Simulation summary

Formula  Symmetry  Theory  ΔHf [eV/atom]
Mo6AlPt  Pm-3  PBEsol  -0.20